With r2SCAN on HSE06 geometries, we obtain for the complex formed by a calcium substitutional on yttrium and a fluorine substitutional on oxygen in cubic O$_{3}$Y$_{2}$ (charge +1, spin 1/2, on the Y site with 6 O at a mean 2.28 Å, about C1 symmetry, nucleus: Y with 6 O at 2.22 to 2.31 Å, 2.31 Å from the atom with the most spin) (remark: the isotropic part lacks core polarization) an A$_{iso}$(⁸⁹Y) of 7.12 MHz and an anisotropic ⁸⁹Y hyperfine parameter b (A∥ = a + 2b) of -0.34 MHz.